First-principles data

- ordered Sc2Te0.75Se2.25 [C2, monoclinic]: DFT (r2SCAN) atomic volume 25.8 Å³/atom
- CrRh2, slab model of the (10-10) surface, about 12 Å thick: DFT (PBEsol) D(E) averaged from about 0.2 eV below to about 0.2 eV above EF 1.262 states/eV per atom, spin polarization ratio near the Fermi energy 8.90 %, maximum atom-resolved spin moment 2.264 μB
- HfTi4MoN6(100) slab [C2/m, monoclinic], 9.1 Å film: SOGGA D(E) averaged from about 0.2 eV below to about 0.2 eV above EF 0.379 states/eV per atom
- CuAl7 [Fm-3m, cubic], Ag replacing Cu, 25% Ag: DFT (PBEsol) (remark: doubtful: the k-mesh, or the interpolation on it, may be too coarse) D(E) averaged from about 0.4 eV below to about 0.4 eV above EF 0.365 states/eV per atom
- Lu6In2S7O5 [P1]: DFT (r2SCAN) (remark: doubtful: the cell and its end members may not have kept one structure) mixing energy relative to Lu3InO6 and Lu3InS6 in the R-3 structure 120.6 meV per atom
- CaLaPd4Ge2(11-20) slab [P-6m2, hexagonal], 10.9 Å film: DFT (PBEsol) D(E) averaged from about 0.2 eV below to about 0.2 eV above EF 0.664 states/eV per atom
- SrScSb [P4/nmm], Hf substituting for Sc, 1 in 8: DFT (PBEsol) substitution energy E_sub 0.67 eV
- La4YGa5 [P4/mmm], (110) surface, 5.2 Å film: r2SCAN+SOC E_vac − EF 2.82 eV
- Mg5PdZn2 [Fmmm, orthorhombic], neutral vacancy on the Pd sublattice, 32-atom cell: r2SCAN+SOC D(E) averaged from about 0.4 eV below to about 0.4 eV above EF 0.302 states/eV per atom
- BaRuIrO6 [P312, trigonal]: DFT (PBEsol) D(E) averaged from about 0.4 eV below to about 0.4 eV above EF 0.513 states/eV per atom, spin polarization ratio near the Fermi energy 7.55 %, maximum atom-resolved spin moment 0.748 μB
- Ti4P5 [I4/m]: hybrid DFT (HSE06) calculated band-gap energy 0.00 eV
- LaFeIn5 [P4/mmm], Pb substituting for In (12-fold site), 1 in 20: DFT (PBEsol) (remark: not the ground state) substitution energy E_sub 0.11 eV
- ScO(11-20) slab [R-3m, rhombohedral], 13.1 Å film: DFT (PBEsol) E_vac − EF 2.72 eV
- Nb2Se [P4/nmm, tetragonal], atomically thin sheet, 1 layer: r2SCAN+D3(BJ) D(E) averaged from about 0.2 eV below to about 0.2 eV above EF 0.613 states/eV per atom
- PoSbBr [P3m1], sheet, 3 layers: HSE06+D3(BJ) (remark: doubtful) E_vac − EF 6.80 eV
- CaF2-type PtAl2, W replacing Pt, 1 in 8: PET-OMat-S (machine-learned potential) substitution energy E_sub 4.63 eV
- Sc3InAl2N6 [Cm, monoclinic]: DFT (r2SCAN) unit-cell parameter a 13.84 Å, unit cell dimension b 3.102 Å, c 6.162 Å
- Zr2Nb2BiSb [Cmcm, orthorhombic]: DFT (r2SCAN) polycrystalline transverse sound velocity 2.040 km/s, ΘD (elastic) 244.9 K
- Ga6AlAs7 [R3, rhombohedral], neutral vacancy on the As sublattice (site 3 of 3), 42-atom cell, from the pure elements: WC (remark: doubtful: it includes the strain energy of another functional's geometry) energy of formation 3.19 eV
- Hf2Te3 [P2_1/m, monoclinic]: SG4 (remark: doubtful) D(E) averaged from about 0.2 eV below to about 0.2 eV above EF 0.358 states/eV per atom
- SbBrCl3 [P1], Te substituting for Br (site 1 of 2), 1 in 6: r2SCANh (remark: doubtful) calculated largest eigenvalue gap in the neighborhood of the Fermi level 1.821 eV
- NaCl-type ScSe, Bi replacing Sc, 1 in 16: optB88-vdW (remark: doubtful: it includes the strain energy of another functional's geometry) substitution energy E_sub 5.27 eV
- Sn3As2S6 [P-3]: hybrid DFT (HSE06) calculated smallest direct gap 1.357 eV
- HfAuAl [P6_3/mmc, hexagonal]: PET-OMat-S (machine-learned potential) min. optical phonon freq. at Γ (imag. as negative) -34.28 cm⁻¹
- Nb4Ru5Ni [C2/m, monoclinic]: PET-OMat-S (machine-learned potential) min. optical phonon freq. at Γ (imag. as negative) 77.34 cm⁻¹
- BaTiF6, slab model of the (11-20) surface, about 7 Å thick, with Br for the outermost F: DFT (r2SCAN) IP 7.56 eV
- ordered In0.75Ga0.25Se [Cm, monoclinic], atomically thin sheet, 2 layers: HISS+SOC calculated smallest direct gap 2.150 eV, harmonic mean of the directional hole effective masses 6.543 m0
- W3Si5C8 [Cm, monoclinic]: optPBE-vdW D(E) averaged from about 0.4 eV below to about 0.4 eV above EF 0.219 states/eV per atom
- TaNi [P4/nmm, tetragonal]: hybrid DFT (HSE06) atomic volume 14.2 Å³/atom
- Ti2W2C3 [R3m, rhombohedral], Nb replacing Ti (3-fold site), 1 in 8: DFT (PBEsol) substitution energy E_sub 0.23 eV
- Li6LaCeBi4 [C2/m, monoclinic]: HISS (remark: doubtful) calculated band-gap energy 0.34 eV
- Y6Al2O [Fm-3m, cubic]: DFT (PBEsol) atomic volume 23.5 Å³/atom